Crystal	Space group	Case	Method	Remark	Result
TiN	Fm-3m	randomly placed N vacancies, 12.0 per 100 lattice sites, or 24% of the N sites	GGA-PBEsol	-	typical distance from N to the nearest N 2.95 Å; typical distance from N to the nearest Ti 2.03 Å; typical distance from Ti to the nearest Ti 2.87 Å
NH on the bare cobalt (0001) surface	-	1.19 intact molecules per nm²	RPBE	the same calculation in r2SCAN+rVV10 missed its lab check	adsorption energy (negative if bound) -4.09 eV
amorphous InGaZnO4 with 6.9 OH per nm²	-	O atom (in HMoO3; bonded to Mo, and to Ga of the surface) of the adsorbed product of the step O-MoO2Cl* + H2O → O-MoO2(OH)* + HCl (earlier: MoO2Cl2 binds at O-H and loses Cl as HCl), coverage 0.86 per nm²	r2SCAN+rVV10	one small patch, and a learned potential made the glass; the surface is metastable, as it has a lower form; the product may have lower forms	bond length O-Mo 1.73 Å; bond length O-Ga (to the surface) 2.19 Å; height above the adsorbate-free surface's top heavy atom -1.6 Å
beta-Si3N4	P63/m	Cd on Si's site, in its lowest form at each charge	HSE	the supercell may bias an open shell's anisotropy; not checked against measurements	slope of the formation energy with tensile biaxial strain in the (001) plane (charge -1, Fermi level at the valence band top) -390 meV/%; slope of the formation energy with tensile strain under uniaxial stress along [100] (charge -1, Fermi level at the valence band top, minimum over orientations) -161 meV/%; slope of the formation energy with tensile strain under uniaxial stress along [100] (charge -1, Fermi level at the valence band top, maximum over orientations) -33 meV/%